Simulation summary

| compound | symmetry | case | functional | result |
|---|---|---|---|---|
| Ni₂AsI | R3m | P = 0.5 GPa | r²SCAN+rVV10 | cell volume per atom 19.8 Å^3/atom |
| Gd2Ag2In | P4/mbm | - | DFT-PBEsol | isotropic aggregate VS 1.775 km/s; Debye temperature from elastic wave velocities 206.4 K |
| Ta₂W₃Mo₂ | R3̄m | biaxially strained by +2% in the (0001) plane, cell otherwise fixed | DFT (r2SCAN) | electronic density of states near the Fermi level (within about 0.2 eV) 0.397 states/eV per atom; E_strained − E_unstrained 23.99 meV/atom; average in-plane stress (σxx + σyy)/2 (tensile > 0) 11.24 GPa |
| MgHg₂Zn₂Te₅ | Imm2 | - | DFT-PBEsol | ΔEf -0.36 eV/atom |